| compound | symmetry | case | functional | formation energy E_f [eV] |
|---|---|---|---|---|
| CdSe | Fm-3m | neutral Se vacancy, 32-atom cell, Cd-rich | DFT (PBE) | 0.24 |
| tetragonal AgNaSe | P4/nmm, tetragonal | neutral Ag vacancy defect (Vac_Ag), 24-atom simulation cell, with respect to the elemental phases | r2SCAN meta-GGA | 0.83 |
| orthorhombic Al₃Ta₂Sc₂ | Cmmm, orthorhombic | neutral Ta-on-Al antisite defect (Ta_Al), 28-atom simulation cell, with respect to the elemental phases | PET-OMat-S (machine-learned potential) | 1.47 |
| B2 TiZn | Pm-3m | neutral Ti vacancy, 32-atom cell, Zn-rich | r2SCAN meta-GGA | 1.57 |